Simulation summary

Compound  Space group  System  Method  Remark  Result
ordered In0.5Al0.5P0.75As0.25  Cm, No. 8  -  GFN1-xTB (tight binding)  -  highest zone-center phonon frequency of the computed cell 412.6 cm^-1
CoPtGeSi (100) surface  Pmn21, No. 31  3.5-Å-thick slab  r²SCAN  -  average nearest-neighbor distance ⟨d_NN⟩ 2.310 angstrom; slab thickness d between the centres of the outermost atoms 2.869 angstrom; closest atom–atom distance 2.257 angstrom
ordered MgS0.25Se0.25Te0.5  Pm, No. 6  Br_Se, on 1 of 4 sublattice sites  PBE+D3(BJ)  doubtful: it includes the strain energy of another functional's geometry  ΔE_sub 1.31 eV
HfZrZn2  P4mm  (110) surface, 4.3 Å film  PBE  -  surface formation energy 1.40 J m-2
CaRuO3  I4/mcm  -  r²SCAN  -  N(E) within ~0.4 eV of E_F 0.399 states/eV per atom; DOS spin polarization near E_F -62.15 %; largest on-site spin moment 1.053 μB
Janus SnSSe  -  Br_S, on 1 of 9 sublattice sites  PBEsol+D3(BJ)  doubtful: it includes the strain energy of another functional's geometry  ΔE_sub -0.24 eV
ordered InTe0.5Se0.5  P4/mmm, No. 123  -  r²SCAN  -  lowest optical-branch frequency at the BZ center (negative for an imaginary mode) -41.05 cm^-1
GaS  P63mc, No. 186  2D slab, 2 ML  PBE+D3(BJ)  -  average nearest-neighbor distance ⟨d_NN⟩ 2.342 angstrom; separation of the outermost nuclei along the surface normal 12.32 angstrom; average layer spacing d_avg 7.692 angstrom
wurtzite SiC  -  V_C⁰, silicon-rich, 36 atoms/cell  PBEsol  doubtful: it includes the strain energy of another functional's geometry  E_form 4.08 eV
La2YScO6  Cm  -  PBE  doubtful: it includes the strain energy of another functional's geometry  mixing enthalpy with respect to C2/m LaYO3 and C2/m LaScO3 45.28 meV per atom
RuRhAl2  P4/mmm, No. 123  Rh_Ru⁰, calculated in a cell of 32 atoms  PBEsol  -  average nearest-neighbor outward relaxation at the defect site 0.018 angstrom; displacement d_max of the most displaced host atom 0.018 angstrom
Rb2CaHfSe4  C2/m, No. 12  -  PET-MAD-S 1.6 (machine-learned potential)  -  K_0 40 GPa